Calculated properties

BaCu₃Si₂ (space group C2/m) | DFT-r2SCAN | free-carrier plasma energy without interband screening: 4.18 eV | smallest principal value of unscreened ħω_p: 2.66 eV | lowest-energy plasmon: 12.51 eV | LSPR quality factor −ε′/ε″ (λ = 633 nm): 0.16 | absorptance averaged over the solar spectrum in the opaque limit: 43 % | luminous transmittance T_lum for a 10 nm thin film: 34 %
Pt₇SnSb₂ (space group I4/mmm) | DFT-r2SCAN | EFG tensor eigenvalue Vzz for Sn: 1.79 ×10²¹ V/m² | asymmetry parameter η of the Sn EFG tensor: 0.00 | EFG tensor eigenvalue Vzz for Sb: -5.18 ×10²¹ V/m² | asymmetry parameter η of the Sb EFG tensor: 0.00 | absolute value of eQV_zz/h at the antimony nucleus: 68.1 MHz | highest nuclear quadrupole resonance frequency of antimony: 20.4 MHz
Cs2CeI4Br2 (space group C2/m) | r2SCAN+rVV10 | absolute value of eQV_zz/h at the bromine nucleus: 35.5 MHz | highest nuclear quadrupole resonance frequency of bromine: 18.1 MHz
GdCuSi (space group P6₃/mmc) | DFT-r2SCAN | imaginary part of the interband dielectric function at 3 eV: 8.1 | imaginary part of the interband dielectric function at 5 eV: 9.8